First-principles data

HSE06 gives a fluorine interstitial in beta-Ga₂O₃ a nearest-neighbor F-Ga distance (charge state -1) of 1.92 Å. HSE06 on r²SCAN geometries gives a Ga atom (neighbours O at 1.82, 1.86, 1.88 and 1.91 Å; nearest metal Ga at 2.97 Å; 5.14 Å from the defect) at an O vacancy holding one H (charge 0; as H on metal; the missing O was bonded to 2 Ga and 2 Zn; nearest metals Zn at 1.8 Å, Zn at 2.2 Å, Ga at 2.7 Å, Ga at 3.1 Å and Ga at 3.4 Å) in a-InGaZnO (In:Ga:Zn = 1:3:6) (remark: not checked against measurements; a learned potential made the glass; this method's Ga and In couplings were 30 to 70% too small in two measured radicals; the isotropic part lacks core polarization; this form is never the stable one in HSE06) an A_iso(⁶⁹Ga) of 30.1 MHz, a ⁶⁹Ga hyperfine tensor principal component with the smallest absolute value of 28.3 MHz, a ⁶⁹Ga hyperfine principal value (intermediate in magnitude) of 28.6 MHz and a ⁶⁹Ga hyperfine coupling A_zz (largest-magnitude principal value) of 33.4 MHz. HSE06 (relaxed in HSE06) predicts that missing oxygen atom in amorphous In-Zn oxide with an In-to-Zn atomic ratio of 1:3 (Fermi level at the conduction band minimum, against ½O2) (remark: a learned potential made the glass; not checked against measurements) has a σ(E_f) over sites, q = +2 of 0.63 eV. ωB97M-V/SMD//B3LYP-D4 predicts that the first transition state in the aqueous cleavage of the Si-Ge bond of Si(GeH3)(OH)2-GeH3 (a cluster model of SiGe) by acid hydrolysis with H3O⁺ (3 further explicit waters, etchant at 1 mol/L, direct path with no adduct; at this point: Si-O forms, Si-Ge breaks and H transfer) has a Wiberg index of the scissile Si–Ge bond to the leaving group of 0.28, an intrinsic atomic orbital (IAO) charge on the Si center of 1.46 e, an intrinsic atomic orbital (IAO) charge of the departing germanium of -0.32 e and a Wiberg bond index of the forming Si–O bond of 0.62.